Simulation summary

amorphous form of InGaZnO4, O atom (bonded to 4 In; 3.36 Å from the defect) at interstitial H (charge -1; as a hydroxyl; nearest metals Zn at 2.3 Å, In at 2.4 Å, Zn at 2.4 Å, Zn at 2.5 Å and Zn at 2.8 Å) by DFT-r2SCAN (remark: such values missed their lab check; a learned potential made the glass; it may ionize in a larger cell; metals trap two of the electrons, and in HSE06 such forms are almost never as stable as charge +1; includes a lasting rearrangement of the glass) -> nuclear quadrupole coupling constant C_Q of ¹⁷O 2.31 MHz, quadrupole asymmetry parameter η 0.37
a-Ga-Zn-O (cation ratio Ga:Zn = 5:1), O atom (bonded to 3 Ga; 2.87 Å from the defect) at an O vacancy (charge +2; the missing O was bonded to 3 Ga and 1 Zn; nearest metals Ga at 1.9 Å, Zn at 2.4 Å, Ga at 2.4 Å, Ga at 2.5 Å and Ga at 3.2 Å) by LAK on r²SCAN geometries (remark: such values missed their lab check; a learned potential made the glass) -> nuclear quadrupole coupling constant C_Q of ¹⁷O 4.28 MHz